Simulation summary

- phase III KNO3, +3% [1-100] uniaxial strain, lateral dimensions fixed: GLLB-SC computed E_gap 5.5 eV
- In2AlAsBi2 (P3m1, No. 156), at 2 gigapascals: PW91 computed E_gap 0.0 eV
- Cd3ZnS3Se (R3m): HSE06 computed E_gap 2.2 eV
- Ge2BiGaS5 (P3m1, No. 156): LDA computed E_gap 0.2 eV